Computed values

[PBEsol] Al2CuCo3 in P4mm, (110) surface, thickness t = 3.9 Å: surface energy σ = 1.98 J/m^2
[BEEF-vdW] Pd2Te3 in R-3, (11-20) surface, thickness t = 10.6 Å (remark: doubtful: it includes the strain energy of another functional's geometry): surface energy σ = 0.37 J/m^2
[MACE-MPA-0 (machine-learned potential)] CoCu2 in Fm-3m, (111) surface, 12.5 Å film: surface energy σ = 0.85 J/m^2
[r2SCAN+rVV10] CoAs2O6 in P-31m, (10-11) surface, thickness t = 9.1 Å (remark: not the ground state; doubtful: it includes the strain energy of another functional's geometry): surface energy σ = 1.25 J/m^2
[MS1] GaPt2Si in P2_1/m, (001) surface, thickness t = 12.5 Å (remark: doubtful: it includes the strain energy of another functional's geometry): surface energy σ = 1.42 J/m^2
[HSE06] In3SbS6 in P2_1/m, (010) surface, thickness t = 5.8 Å (remark: doubtful: it includes the strain energy of another functional's geometry): surface energy σ = 0.55 J/m^2
[SevenNet-l3i5 (machine-learned potential)] Tl3Yb in Pm-3m, (111) surface, thickness t = 8.2 Å: surface energy σ = 0.28 J/m^2
[HSE03] Ti4CuAl3 in R3m, (11-20) surface, 5.7 Å film (remark: doubtful: it includes the strain energy of another functional's geometry): surface energy σ = 1.54 J/m^2